Calculated properties

When BiCu3Al4O12 (space group Im-3, cubic) is calculated with DFT (r2SCAN), the bulk modulus B is 229 GPa.